| formula | space group | case | functional | remark | result |
|---|---|---|---|---|---|
| sphalerite zinc telluride | - | H_i–H_i, charge 0, nearly D2d symmetry, local vibrational mode: the 4th highest of 4, a hindered rotation of H2, far from harmonic, degenerate, in a phonon gap | r2SCAN meta-GGA | - | fraction of the mode's kinetic energy on a nearby Zn atom (4th largest contribution among 4 such atoms) 0.07; angle between ⟨110⟩ and the displacement of one of the two H atoms in the defect 9 ° |
| otherwise H-covered 3C-SiC(001)-2×1 | - | reaction Si2H6(g) → SiH3* + SiH3* (dissociative adsorption) at the two atoms of one dimer (bare Si and bare Si), 1.52 nm² surface cell | r²SCAN+rVV10 | not checked against measurements | energy of adsorption before reaction, with negative values for bound states -0.65 eV; reaction energy relative to the separated reactants -3.04 eV |
| surface reaction AlH(CH3)2I* + Cu* → AlH(CH3)I* + Cu(CH3)* on θ-CuAl2(101) with a mixed Al/Cu surface termination | - | - | harmonic transition-state theory on optB88-vdW//rev-vdW-DF2 | the same calculation in rev-vdW-DF2 missed its lab check on barriers; a bond is so stretched that an adsorbate may be little more than its pieces; the barrier may be far too high, as the path may not begin at the reactant's lowest pose; only an estimate, as no saddle converged; further bonds break past the saddle | base-10 logarithm of the per-site forward rate constant in s⁻¹ at 200 °C and unit coverages 0.9; base-10 logarithm of the per-site forward rate constant in s⁻¹ at 300 °C and unit coverages 2.8; base-10 logarithm of the per-site forward rate constant in s⁻¹ at 400 °C and unit coverages 4.2 |
| CuAu-ordered GaAlAs2 | P-4m2 | Fe on Al's site, an ordered alloy | r2SCAN meta-GGA | - | r_min(Fe–As), charge state q = 0 2.42 Å; magnitude of the Fe displacement from its lattice site for defect charge 0 0.01 Å; r_min(Fe–As), charge state q = -1 2.42 Å; magnitude of the Fe displacement from its lattice site for defect charge -1 0.01 Å |